Calculated properties

low-density a-InGaZnO₄ (ρ = 5.53 g/cm³), Ga atom (neighbours O at 1.80, 1.85 and 1.96 Å; H at 1.56 Å; nearest metal Zn at 2.81 Å; 1.56 Å from the defect) at interstitial H (charge -1; as H on metal; nearest metals Ga at 1.6 Å, In at 2.5 Å, In at 2.5 Å, Zn at 2.6 Å and Ga at 2.6 Å)
functional: HSE06 ΔSCF on r²SCAN geometries
remark: not checked against measurements; a learned potential made the glass; usually not the lowest form at this charge; without the cell's charged background, about 0.2 eV higher per unit of positive charge
ΔBE(Ga 2p) relative to the Ga mean in the defect-free film: -0.47 eV